cubic disilver oxide (Pn3̄m) was studied in r2SCAN shifted to the HSE06 gap, where its static refractive index n(0) equals 2.40, its electronic dielectric constant equals 5.74, its 589 nm refractive index equals 2.56, its direct absorption edge (α = 1 μm⁻¹) equals 3.18 eV, its theoretical absorption onset relative to the band gap equals 2.04 eV and its direct absorption edge (α = 10 μm⁻¹) equals 3.56 eV. Experimentally, it has a refractive index of 2.7.